DFT-r2SCAN predicts that Pb4HgS3Se2 [R3m] has a computed smallest direct gap of 0.832 eV.

DFT-PBEsol gives Ta2TiAl9 [Fmmm] an electron-phonon resistivity at 300 K of 20.4 μΩ·cm.

PBEsol on HSE06 bands with spin–orbit coupling gives Zn3S2Se [R3m] (+1.5% biaxial strain in the (0001) plane) an isotropically averaged electron mobility μ_e at 300 K of 445.6 cm²/Vs, a mean mobility of electrons parallel to the strained plane at T = 300 K of 445.5 cm²/Vs, an electron drift mobility at 300 K, perpendicular to the strain plane of 445.8 cm²/Vs, an isotropically averaged hole mobility (T = 300 K) of 44.77 cm²/Vs, a 300 K average hole mobility in the plane of the applied strain of 63.77 cm²/Vs and a hole mobility μ_h normal to the plane of strain at 300 K of 6.752 cm²/Vs.

DFT-r2SCAN gives CaMgTl2 [Fm-3m] a calculated density of 7.566 g/cc, a mean NN distance of 3.231 Å, an a-axis lattice constant of 7.461 Å and an average nearest-neighbor distance at the 8-coordinate Tl site of 3.231 Å.

DFT-r2SCAN predicts that VCo [Pm-3m] (on the lattice of VRu) has a total magnetic moment per atom of 0.99 μ_B/atom.

CHGNet 0.3.0 (machine-learned potential) predicts that Mg3SnS4 [P4/mmm] (+1.8% shear strain between [100] and [001]) has a lowest zone-center optical phonon frequency (negative if imaginary) of -55.77 cm^-1.

AM05 predicts that Sc5Te [P4/mmm] has a DOS within ~0.2 eV of E_F of 1.451 states/eV per atom.

HISS predicts that W2PtNi [Pmm2] has an atomic volume of 14.0 Å³ per atom.

DFT-r2SCAN gives Pt2Ge [I4/mmm] a phonon-induced electrical resistivity parallel to the basal plane at 300 K of 6.980 μΩ·cm, a phonon-limited electrical resistivity ρ_c at 300 K of 4.534 μΩ·cm, a λ of 0.275 and an electron mean free path λ (300 K) of 23.73 nm.

MACE-MPA-0+D3(BJ) (machine-learned potential) predicts that LiGeNO [Pmmn] has a lowest zone-center optical phonon frequency (negative if imaginary) of 173.4 cm^-1.

DFT (LDA) gives Nb2PtNi [P4/mmm] (remark: doubtful) an average v_F of 4.749 10⁵ m/s.

DFT-HSE06 gives ilmenite-type ZnSnO3 [R-3] (+3.6% uniaxial strain along [0001], other dimensions held) a mean NN distance of 2.045 Å, a minimum first-shell distance around O of 2.045 Å and a first-shell O bond distance (max.) of 2.384 Å.